DFT results

| Formula | Space group | Theory | Remark | Electron effective mass m* [m0] |
|---|---|---|---|---|
| NaHTe | C2 | PBEsol+SOC | - | 0.42 |
| CsLiMgO2 | C2/m | vdW-DF-cx | - | 0.38 |
| LiMg2GaS4 | I-42m | PBEsol+D3 | - | 0.28 |
| YInSe3 | P3m1 | r2SCAN+rVV10 | - | 0.19 |
| KN3 | P4/mmm | MS0 | - | 0.73 |
| TiAs2O6F2 | P-3m1 | r2SCAN+D3(BJ) | doubtful | 1.03 |
| Al2S2Se | I41md | PBEsol | - | 0.36 |
| Lu5InWO12 | P1 | PBEsol | doubtful | 2.01 |
| NaLi2Sb | R3m | TASK | - | 0.26 |
| AgBSSe | I212121 | PBEsol | doubtful: two programs disagree under PBEsol | 0.35 |
| ordered Hf0.25Ti0.75NBr | Pm | r2SCAN+D3(BJ) | - | 1.30 |
| Be2Sn2P3Sb | C2 | PBEsol+D3(BJ) | - | 0.34 |
| ordered Ba0.5Sr1.5MgP2 | Cm | r2SCAN | - | 0.44 |
| Sr2Nb2O7 | C2/m | r2SCAN | doubtful | 2.24 |
| Au3TeSe3Br | R3m | r2SCAN | - | 0.47 |
| KCuS | Cmcm | WC | - | 0.18 |
| Sc3Rb2CuO6 | C2/m | LDA | - | 0.54 |
| In4GaAlP2As4 | P1 | LDA | - | 0.04 |
| ordered Mg0.5Cd0.25Zn0.25Se | Cm | PBEsol | - | 0.14 |
| Na4GaI3Cl2 | Cm | r2SCAN | doubtful | 0.90 |
| ordered Ba0.5Sr0.5Cu2O2 | I-4m2 | TM | - | 0.37 |
| CsPbBr2Cl | Cmc21 | PBEsol | - | 0.58 |
| Cs2KRhH6 | Fm-3m | LDA | - | 0.83 |
| MgCdZnO3 | Cm | PBEsol | - | 0.18 |